Computed values

Pb<sub>2</sub>STe in C2/m, No. 12, uniaxial [001] strain of -3% | DFT (PBEsol) | ΔE vs. the undeformed cell: 4.446 meV/atom | uniaxial stress σ (positive in tension): -1.568 GPa
WSSe, 2D slab, under an in-plane biaxial strain of -1.5% | DFT (PBEsol) | ΔE vs. the undeformed cell: 7.480 meV/atom | avg. in-plane σ<sub>2D</sub> (tension > 0): -2.690 N/m
Ge2Si in Imma, +2.25% shear strain between [001] and [100] | PET-OMAD-S (machine-learned potential) | ΔE vs. the undeformed cell: 1.899 meV/atom | shear stress component: 1.228 GPa
InGaAl2Se6 in R3, +2.4% biaxial strain in the (0001) plane | DFT (PBEsol) | ΔE vs. the undeformed cell: 10.91 meV/atom | average in-plane stress (tensile positive): 3.264 GPa
InAg<sub>2</sub>Au in P3m1, No. 156, +2.4% (11-20) biaxial strain | r²SCAN+D3(BJ) (remark: doubtful: it includes the strain energy of another functional's geometry) | ΔE vs. the undeformed cell: 8.736 meV/atom
SnGeSi<sub>2</sub>O<sub>8</sub> in P3, No. 143, +0.8% (0001) biaxial strain | MACE-MPA-0 (machine-learned potential) | ΔE vs. the undeformed cell: 0.424 meV/atom | average in-plane stress (tensile positive): 0.462 GPa
PdLi<sub>2</sub>O<sub>2</sub> in Immm, No. 71, uniaxial [010] strain of -2.25% | DFT (PBEsol) | ΔE vs. the undeformed cell: 2.462 meV/atom | uniaxial stress σ (positive in tension): -3.078 GPa
Zn<sub>2</sub>CdSeTe<sub>2</sub> in Cm, No. 8, -2.4% (010) biaxial strain | Stillinger-Weber (force field) | ΔE vs. the undeformed cell: 10.65 meV/atom | average in-plane stress (tensile positive): -2.612 GPa
Ni<sub>3</sub>Pd<sub>2</sub>Co<sub>3</sub> in Pm, No. 6, -2% (001) biaxial strain | MACE-MPA-0 (machine-learned potential) | ΔE vs. the undeformed cell: 12.64 meV/atom | average in-plane stress (tensile positive): -8.744 GPa
Sn<sub>4</sub>Na<sub>9</sub> in Cmcm, No. 63, +3% (001) biaxial strain | PET-MAD-S 1.6 (machine-learned potential) | ΔE vs. the undeformed cell: 8.019 meV/atom | average in-plane stress (tensile positive): 1.450 GPa
Zn<sub>2</sub>SSe in P3m1, No. 156, -2.4% (0001) biaxial strain | Stillinger-Weber (force field) | ΔE vs. the undeformed cell: 11.37 meV/atom | average in-plane stress (tensile positive): -3.833 GPa
TaNb2VO10 in Pm, +2.4% uniaxial strain along [010], other dimensions held | DFT (PBE) | ΔE vs. the undeformed cell: 6.454 meV/atom | uniaxial stress σ (positive in tension): 6.517 GPa